Pt$_{3}$P$_{2}$ [P$\bar{4}$m2] by DFT-PBEsol => formation enthalpy -0.30 eV atom⁻¹
Ti$_{3}$Ge [Pm$\bar{3}$n] by DFT-PBEsol => formation enthalpy -0.48 eV atom⁻¹
H$_{2}$P$_{2}$ZrO$_{6}$ [P$\bar{3}$] by DFT-r2SCAN (remark: doubtful: it includes the strain energy of another functional's geometry) => formation enthalpy -2.27 eV atom⁻¹
HgMg$_{3}$O$_{4}$ [P4/mmm] by DFT-r2SCAN => formation enthalpy -2.16 eV atom⁻¹
NbTa$_{3}$AsP$_{3}$ [Cm] by DFT-PBEsol => formation enthalpy -0.95 eV atom⁻¹
Ir$_{2}$LaB$_{2}$C [I4/mmm] by DFT-HSE06 (remark: doubtful: it includes the strain energy of another functional's geometry) => formation enthalpy -0.64 eV atom⁻¹
ZnIrCu$_{2}$ [P4/mmm] by RPA@PBEsol (remark: doubtful: it includes the strain energy of another functional's geometry) => formation enthalpy -0.10 eV atom⁻¹
BaMgO2 [P4/nmm] by DFT-PBEsol => formation enthalpy -2.70 eV atom⁻¹
rubidium tetrachlorochromate(II) [I4/mmm] by PET-OMat-S (machine-learned potential) => formation enthalpy -1.72 eV atom⁻¹
Mg$_{2}$PbS$_{2}$Se [Cmc2$_{1}$] by OFR2 (remark: doubtful: it includes the strain energy of another functional's geometry) => formation enthalpy -1.12 eV atom⁻¹
Sn$_{3}$Se$_{4}$Te$_{2}$ [P$\bar{3}$m1] by rVV10 => formation enthalpy -0.21 eV atom⁻¹
AlLa$_{2}$SrN [P4/mmm] by OFR2 => formation enthalpy -0.76 eV atom⁻¹
InZr$_{4}$SiN$_{2}$ [P$\bar{6}$m2] by vdW-DF3-opt2 => formation enthalpy -1.25 eV atom⁻¹
ScGa3Al4N8 [P3m1] by DFT-r2SCAN => formation enthalpy -1.25 eV atom⁻¹
AuSb [I4/mmm] by DFT-HSE06 (remark: doubtful: it includes the strain energy of another functional's geometry) => formation enthalpy 0.03 eV atom⁻¹
BiIn$_{6}$SbTe$_{4}$ [C2/m] by DFT-r2SCAN => formation enthalpy -0.28 eV atom⁻¹